1. delta-WC, magnesium dopant on a tungsten site, 6.25% Mg: r²SCAN lattice constant a 2.924 Å, cell parameter along the c axis 2.828 Å, average of the 6 shortest interatomic distances from the doping site 2.290 Å, relative change in volume per atom 0.546 %
2. In₅P₄As (I4̄, #82), neutral indium vacancy defect (next to 1 As and 3 P), 30-atom cell: PBEsol+D3(BJ) (remark: doubtful: the moment doesn't fit the electron count, so bands are partly filled on this k-mesh) net μ_spin per cell 1.742 μB, maximum local spin moment 0.196 μB
3. ZrWSi (Fmmm): r²SCAN calculated bandgap energy 0.00 eV
4. K₂Ag₂TiS₄ (C222, #21), tantalum dopant on a titanium site, 1 in 4: r²SCAN lattice constant a 5.950 Å, b 13.08 Å, cell parameter along the c axis 5.879 Å, average of the 4 shortest interatomic distances from the doping site 2.323 Å, relative change in volume per atom 0.314 %
5. InGa₆As₇ (R3m, #160), neutral gallium vacancy defect (site 1 of 6), 42-atom cell, from the pure elements: PET-OMat-S (machine-learned potential) defect formation enthalpy ΔHf 2.93 eV
6. Sr₂Cu, (110)-oriented slab, about 8 Å thick, with Au for the outermost Cu: EV93 calculated bandgap energy 0.00 eV
7. Be2Zn3Se5 (R3m), (11-20) surface, 3.8 Å film: GGA-PBEsol IP 6.01 eV
8. PtNi2, (010) film, about 11 Å thick, with Fe for the outermost Ni: HISS electron work function 4.47 eV
9. D019 MoIr₃(101̄0) surface, 4.7 Å film: r²SCAN mean distance to the closest neighbouring atom 2.643 Å, film thickness (nucleus to nucleus) 2.948 Å, shortest interatomic contact 2.635 Å
10. MgB2F8 (C2/m), neutral F vacancy (site 1 of 3), 33-atom cell: PBEsol+D3(BJ) calculated width of the largest electronic gap close to EF 4.291 eV, calculated electronic gap between occupied and empty levels 1.925 eV
11. CdHgTe₂ (P3m1, #156): r2SCAN0 calculated width of the largest electronic gap close to EF 1.374 eV, calculated electronic gap between occupied and empty levels 1.374 eV
12. Ga₂Al₆N₇P (P3m1, #156), neutral aluminum vacancy defect (site 5 of 6), 48-atom cell, from the pure elements: SG4 (remark: doubtful: it includes the strain energy of another functional's geometry) defect formation enthalpy ΔHf 0.98 eV